Computed values

A neutral missing platinum atom (site 5 of 5) in Pt14CoMo (space group P4/mmm, #123) (32-atom cell) was studied in DFT (r2SCAN), where its average DOS within approximately ±0.4 eV of the Fermi level equals 0.999 states/eV per atom, its spin polarisation near the Fermi level equals -1.61 %, its total magnetization of the cell equals 6.54 Bohr magnetons and its highest spin moment of any atom equals 2.365 Bohr magnetons.